Calculated properties

At the r2SCAN+rVV10 level, Nb/N co-doped BaTiO<sub>3</sub> perovskite (1 Nb replacing Ti and 1 N replacing O per 8 f.u.) (lowest arrangement found, stress-free, space group Cm) (remark: not checked against measurements) shows an effective coordination number (ECN) of titanium of 5, a maximum Ti displacement from the ideal position of 0.21 angstrom, a mean bond distance around Nb of 1.991 angstrom, a shortest bond distance involving niobium of 1.829 angstrom, an effective coordination number (ECN) of niobium of 5.1 and a maximum Nb displacement from the ideal position of 0.22 angstrom.